DFT results

AM05 run on Ba₆Se₃Te₂S in C2/m (remark: doubtful: it includes the strain energy of another functional's geometry) finished: excess enthalpy over a mechanical mixture of P4/mmm Ba₂SeTe and P4/mmm Ba₂SeS = 0.820 meV atom⁻¹